Simulation summary

* orthorhombic BaAu (Pnma), (100) slab, 8.3-Å-thick slab: rMS-RPBEl DOS near EF (about ±0.2 eV) 0.755 states/eV per atom
* orthorhombic La2Rh2Au (Cmmm): r²SCAN+SOC DOS near EF (about ±0.2 eV) 0.603 states/eV per atom
* tetragonal V4W3 (I4/mmm), (101) slab, 9.1-Å-thick slab: r²SCAN+SOC DOS near EF (about ±0.2 eV) 0.995 states/eV per atom
* PtAuGa2, (110) film, approximately 9 Å thick, indexed in the ordered unit cell, with Al on the outermost Ga sites: PBEsol DOS near EF (about ±0.2 eV) 0.322 states/eV per atom
* Ba3Au2Ge4, (001) film, approximately 9 Å thick, indexed in the ordered unit cell, with La on the outermost Ba sites: PBEsol DOS near EF (about ±0.2 eV) 0.805 states/eV per atom
* Ag4Cu, (001) film, approximately 9 Å thick, {111} in cubic notation, with gold replacing the outermost silver: optPBE-vdW DOS near EF (about ±0.2 eV) 0.295 states/eV per atom
* tetragonal WIr5Al4 (P4/mmm), (101) slab, 11.4-Å-thick slab: HSE06 DOS near EF (about ±0.2 eV) 0.267 states/eV per atom
* tetragonal TaVMo (P4/nmm), (100) slab, 7.8-Å-thick slab: PBEsol DOS near EF (about ±0.2 eV) 0.909 states/eV per atom
* MnSn (P6/mmm), (10-10) surface, 12.3 Å film: r2SCAN DOS near EF (about ±0.2 eV) 0.658 states/eV per atom, electron spin polarization in an energy window around EF -26.43 %, largest atomic spin magnetic moment 3.642 Bohr magnetons
* rhombohedral Ba2ZnAl (R3m), (11-20) slab, 8.9-Å-thick slab: r²SCAN+SOC DOS near EF (about ±0.2 eV) 1.086 states/eV per atom
* cubic MgRhSb (F-43m): HSE06 DOS near EF (about ±0.2 eV) 0.466 states/eV per atom, mean magnitude of the group velocity on the Fermi surface 9.062 10⁵ m/s
* rhombohedral Sc3S2 (R-3c), (0001) slab, 5.8-Å-thick slab: r²SCAN+D3(BJ) DOS near EF (about ±0.2 eV) 1.029 states/eV per atom
* orthorhombic HfNiGe2 (Pmn21): BLYP DOS near EF (about ±0.2 eV) 0.406 states/eV per atom
* BaGa4 (I4/mmm): HSEsol DOS near EF (about ±0.2 eV) 0.220 states/eV per atom
* VOBr2 (Immm), sheet, 1 layer: LDA DOS near EF (about ±0.2 eV) 0.516 states/eV per atom, electron spin polarization in an energy window around EF 99.83 %, largest atomic spin magnetic moment 1.191 Bohr magnetons
* hexagonal Co2AsTe2 (P63/mmc), sheet, thickness 1 layer: LDA DOS near EF (about ±0.2 eV) 0.617 states/eV per atom
* cubic Se (Pm-3m), (111) slab, 6.4-Å-thick slab: r²SCAN+D3(BJ)-ATM DOS near EF (about ±0.2 eV) 0.656 states/eV per atom
* trigonal Ru2NiCu5 (P3m1): HSE06 DOS near EF (about ±0.2 eV) 0.510 states/eV per atom
* orthorhombic Cu2NiO3 (Pmmn), (100) slab, 5.9-Å-thick slab: PBEsol (remark: not the ground state) DOS near EF (about ±0.2 eV) 0.610 states/eV per atom, electron spin polarization in an energy window around EF -9.33 %, largest atomic spin magnetic moment 1.055 Bohr magnetons
* hexagonal BaGaAl (P-6m2): PBEsol+D3(BJ) DOS near EF (about ±0.2 eV) 0.696 states/eV per atom, mean magnitude of the group velocity on the Fermi surface 3.068 10⁵ m/s
* hexagonal HfAuAl (P-62m), (10-10) slab, 11.7-Å-thick slab: PBEsol DOS near EF (about ±0.2 eV) 0.650 states/eV per atom
* tetragonal Ti2TaNbC4 (P4mm), (110) slab, 4.4-Å-thick slab: GAM DOS near EF (about ±0.2 eV) 0.428 states/eV per atom
* trigonal Ti3VC2P2 (P3m1), (11-20) slab, 7.8-Å-thick slab: r2SCAN DOS near EF (about ±0.2 eV) 0.422 states/eV per atom
* tetragonal RhNi4Al5 (P4/mmm), (101) slab, 8.5-Å-thick slab: r2SCAN DOS near EF (about ±0.2 eV) 0.451 states/eV per atom